First-principles data

- isolated neutral Mn–Ge diatomic system, lowest state found, φ defined by V(r) = (Z_1Z_2e²/4πε_0r)φ(r): scalar-relativistic r²SCAN (remark: not checked against measurements) screening function of the repulsive pair potential at 2 Å -0.000266, screening function of the repulsive pair potential at 2.2 Å -0.000421
- isolated neutral Ar–Ca diatomic system, lowest state found, φ defined by V(r) = (Z_1Z_2e²/4πε_0r)φ(r): scalar-relativistic r²SCAN (remark: not checked against measurements) screening function of the repulsive pair potential at 1.8 Å 0.00213, screening function of the repulsive pair potential at 2 Å 0.00116, screening function of the repulsive pair potential at 2.2 Å 0.000643, screening function of the repulsive pair potential at 2.4 Å 0.000380, screening function of the repulsive pair potential at 2.6 Å 0.000248, screening function of the repulsive pair potential at 2.8 Å 0.000179